r²SCAN gives the (212) surface of Au2RhIn in P4/mmm a surface energy γ of 1.26 J/m2.

r²SCAN+U gives the (130) surface of NaDyTi2O6 in Imm2 a surface energy γ of 1.08 J/m2.

r²SCAN+rVV10 gives the (010) face of SrAg₂SiS₄ in I222 a surface energy γ of 0.47 J/m2.

r²SCAN gives the (310) face of CaNi₄In₆ in I4̄2m (spin polarization neglected) a surface energy γ of 1.16 J/m2.

r²SCAN+rVV10 predicts that the (202̄3) face of Hf₂Fe₃Si in P6₃/mmc has a surface energy γ of 2.96 J/m2.

r²SCAN gives the (10-10) surface of NiAs-type ScTe in P63/mmc a surface energy γ of 0.64 J/m2.

r²SCAN predicts that the (211) face of calcium hydrosulfide in Pnnm has a surface energy γ of 0.35 J/m2.

r²SCAN predicts that the (010) surface of NaGdTi2O6 in Pmn21 has a surface energy γ of 1.05 J/m2.